amorphous oxide with a metal composition of In:Ga:Zn = 3:2:1, O atom (bonded to 2 In, 1 Ga and 1 Zn; to 1 In, 1 Ga and 1 Zn without the defect; 2.71 Å from the defect) at an O vacancy (charge +2; the missing O was bonded to 1 In and 2 Ga; nearest metals Ga at 1.7 Å, In at 2.3 Å, Ga at 2.9 Å, Ga at 3.0 Å and In at 3.5 Å) by r²SCAN (remark: not checked against measurements; a learned potential made the glass; without the cell's charged background, about 0.2 eV higher per unit of positive charge; with the core hole its sign may differ) => initial-state O 1s core-level binding energy shift relative to the O average in the defect-free film 0.19 eV, change in the atom's initial-state O 1s binding energy on introducing the defect 0.39 eV